Computed values

Formula; Case; Theory; Result
[Ag(CN)₃]²⁻ in aqueous solution; "trigonal planar, singlet, ligand bound by 3 C; ligand, in any protonation state: cyanide"; B3LYP-D4/C-PCM with no outer waters; "vibrational zero-point energy 53.2 kJ mol⁻¹; CN of Ag 3"
[FeF₆]³⁻ in aqueous solution; octahedral, sextet; B3LYP-D4/C-PCM with no outer waters; "vibrational zero-point energy 24.3 kJ mol⁻¹; harmonic frequency ω of the symmetric stretching vibration of the bonds around Fe 451 cm-1; CN of Fe 6"
[PO₄]³⁻ in aqueous solution; tetrahedral, singlet; B3LYP-D4/C-PCM with no outer waters; "vibrational zero-point energy 36.1 kJ mol⁻¹; harmonic frequency ω of the symmetric stretching vibration of the bonds around P 884 cm-1; CN of P 4"
CHO₂ monoanion in an aqueous medium; "singlet; ligand, in any protonation state: formate"; B3LYP-D4/C-PCM with no outer waters; vibrational zero-point energy 53.9 kJ mol⁻¹
water-solvated dianion C₂H₂O₂S²⁻; "singlet; ligand, in any protonation state: thioglycolate"; B3LYP-D4/C-PCM with no outer waters; vibrational zero-point energy 104.7 kJ mol⁻¹
[MoO₄]²⁻ in aqueous solution; tetrahedral, singlet; B3LYP-D4/C-PCM with no outer waters; "vibrational zero-point energy 28.4 kJ mol⁻¹; harmonic frequency ω of the symmetric stretching vibration of the bonds around Mo 895 cm-1; CN of Mo 4"